Calculated properties

Compound & Symmetry & System & Method & Remark & Result & experiment \\
\hline
Hf2SSe3 & P21/m & - & MACE-MPA-0+D3(BJ) (machine-learned potential) & - & mean atomic volume 23 Å³/atom & - \\
Cu2S4Tl2Zr(010) surface & C2/m & 7.4 Å thick layer & hybrid DFT (HSE06) & - & computed band gap 2.3 eV & - \\
La4Bi3Te & I4/mmm & Pb substituting for Bi (site 2 of 2), 6.67% Pb & DFT (r2SCAN) & - & unit-cell parameter a 6.621 Å; cell length c 13.25 Å; average nearest-neighbor distance at the 6-coordinate dopant site 3.273 Å; volume change per atom 0.118 % & - \\
Se(111) surface & Pm-3m & 12.9 Å thick layer & DFT-PBEsol & - & work function Φ 5.1 eV & Se (grey, P3121): work function 5.9 eV \\
Pt3In2 & P63/mmc & Pb substituting for In (site 2 of 3), 1 in 16 & optB88-vdW & - & density of states within about 0.4 eV of the Fermi energy 0.234 states/eV per atom & - \\
AuIn5La & P4/mmm & neutral La-on-In antisite defect (12-fold site), 28-site supercell, all Δμ = 0 relative to the elemental phases & hybrid DFT (HSE06) & doubtful: it includes the strain energy of another functional's geometry & energy of formation 0.0 eV & - \\
Cr2Mn & - & (0001) film, about 12 Å thick ({111} on the underlying cubic axes), with V for the outermost Cr & DFT (r2SCAN) & - & work function Φ 3.5 eV & - \\
As2HgK2Na2 & R-3m & - & DFT-PBEsol & - & directional harmonic mean hole mass ⟨1/m_h*⟩⁻¹ 1.084 mₑ; VRH shear modulus G 5.72 GPa; VRH Young's modulus 15.53 GPa; single-crystal elastic constant C11 30.50 GPa; single-crystal elastic constant C12 9.45 GPa & - \\